[HSE06] TiCuNiAl (F-43m): calculated band gap = 0.0 eV
[HSE12s] tetragonal Sc4ZrNi5 (P4/mmm): calculated band gap = 0.0 eV
[HISS] triclinic Hf2NbSe3Te3 (P1): calculated band gap = 0.0 eV
[HSE06] Mg3Sc4Hf (P4/mmm), (110) surface, 4.5 Å film: calculated band gap = 0.0 eV
[HSE06+D3] orthorhombic AgCoCl3 (Cmc21), freestanding sheet, number of layers: 2 (remark: not the ground state): calculated band gap = 3.4 eV
[HSE06] elemental lithium, (0001) thin film, approximately 15 Å thick, with Ag on the outermost Li sites: calculated band gap = 0.0 eV
[HSE06] BaPdNiGa (R3m): calculated band gap = 0.0 eV
[HSE06] Cs2SbOF5 (I4mm), (100) surface, 6.3 Å film: calculated band gap = 5.3 eV
[B3LYP] tetragonal CaCu2O2 (I41/amd): calculated band gap = 3.3 eV
[PBEsol+DMFT] hexagonal VPdS2 (P-6m2), (11-20) surface plane, d_slab = 4.6 Å: calculated band gap = 0.0 eV
[r²SCAN] tetragonal FePt8 (I4/mmm), (1 1 0) surface plane, d_slab = 11.7 Å: calculated band gap = 0.0 eV
[PBEsol+DMFT] monoclinic Co4Pt3Mn2 (C2/m): calculated band gap = 0.0 eV
[HSEsol] tetragonal Hf4MoGe3 (I4/mcm): calculated band gap = 0.0 eV
[PBEsol] GdPdBi, (110) thin film, approximately 12 Å thick, with Y on the outermost Gd sites: calculated band gap = 0.0 eV
[r²SCAN] Ca5Zn4Ge (P4/mmm), (110) surface, 7.6 Å film: calculated band gap = 0.0 eV
[HSE06] monoclinic In2B2As3Sb (Cm), (0 1 0) surface plane, d_slab = 3.7 Å: calculated band gap = 1.5 eV
[OFR2] tetragonal CaRuCoAs2 (I-4m2): calculated band gap = 0.0 eV
[HSE03] orthorhombic Pb4SnTe5 (Immm), (1 0 0) surface plane, d_slab = 9.1 Å: calculated band gap = 1.1 eV [experimental value: Pb0.8Sn0.2Te (alloy, Fm-3m): band gap 0.21 eV (300 K, p-type, electrolyte contact, near-surface region, capacitance-voltage extrapolation)]
[HSE06] tetragonal Ba4SnF10 (I4/m), (1 0 0) surface plane, d_slab = 9.6 Å: calculated band gap = 3.6 eV
[HSE12s] trigonal Fe5Co (P-3m1), (11-20) surface plane, d_slab = 5.9 Å: calculated band gap = 0.0 eV
[rVV10] monoclinic Ta2CrS6 (C2/m), freestanding sheet, number of layers: 2: calculated band gap = 0.0 eV
[LDA] hexagonal Sc4GaC2Sb (P-6m2), (11-20) surface plane, d_slab = 6.6 Å: calculated band gap = 0.0 eV
[HISS] CuZn3Ga (Cmcm), (010) surface, 11.5 Å film: calculated band gap = 0.0 eV
[HISS] monoclinic Ga2Al2NP3 (Cm), (0 1 0) surface plane, d_slab = 7.3 Å: calculated band gap = 2.7 eV